First-principles data

According to DFT (PBE), dihafnium sulfide (Hf$_{2}$S) in P6$_{3}$/mmc, #194 (4 GPa) (remark: without LO-TO splitting) has a highest phonon wavenumber at q = 0 (without LO–TO splitting) of 328 1/cm.